First-principles data

At the PET-MAD (a learned potential) level, As hopping along Ge(for Si¹⁺)-O-Si²⁺ at a Si(111)/SiO2 interface, model A (across 24: Si-O-Si 142°) at -5.0% strain shows a formation energy relative to the atom in crystalline Si of 4.62 eV and an energy change in the hop of -1.71 eV.